Computed values

formula; space group; system; theory; remark; energy of defect formation with the Fermi level at the gap centre [eV]
Bi2Se2S; Pnma, #62; F incorporated on the Se sublattice, 4c site (0.22, 0.25, 0.3), most favorable growth conditions for this defect; r²SCAN+rVV10 with HSE06 band edges; -; 0.21
Mg2TeSe; P3m1, #156; Te interstitial, defect formation energy minimized over growth conditions; r²SCAN+rVV10 with HSE06 band edges; -; 2.03
calcium copper nitride CaCuN; P42/mmc, #131; La incorporated on the Ca sublattice, defect formation energy minimized over growth conditions; r²SCAN with HSE06 band edges; further charges may be stable; 0.20
NaCl-type strontium monoxide; -; O interstitial, defect formation energy minimized over growth conditions; r²SCAN with HSE06 band edges; -; 1.66
magnesite (magnesium carbonate); R-3c, #167; vacancy on the Mg sublattice, defect formation energy minimized over growth conditions; r²SCAN with HSE06 band edges; further charges may be stable; 0.98
antiperovskite Sr3SnO; -; antisite Sn on the O sublattice, defect formation energy minimized over growth conditions; r²SCAN+rVV10 with HSE06 band edges; further charges may be stable; 4.38
Ti2Rh2SbAs; Pm, #6; O incorporated on the As sublattice, 1a site, fractional coordinates 0.25, 0, 0.24, growth limit where the defect forms most readily; r²SCAN with HSE06 band edges; further charges may be stable; 4.70
Al4Sb3As; P-43m, #215; antisite Sb on the Al sublattice, defect formation energy minimized over growth conditions; r²SCAN+rVV10 with HSE06 band edges; further charges may be stable; 1.49